| Compound | Space group | System | Theory | Average nearest-neighbor distance around Pt (CN = 5) [Å] | Average nearest-neighbor distance around Pd (CN = 5) [Å] |
|---|---|---|---|---|---|
| La2PdPtGe4 | C2/m | 2 + 2 superlattice | r2SCAN | 2.523 | 2.519 |